Simulation summary

According to rMS-RPBEl, NiAs-type AlAs (remark: doubtful) has a density of states within about 0.4 eV of the Fermi level of 0.188 states/eV per atom.
According to BEEF-vdW, ordered BaPbTa1.5Nb0.5O6 (I4mm, tetragonal) has a density of states within about 0.4 eV of the Fermi level of 0.339 states/eV per atom.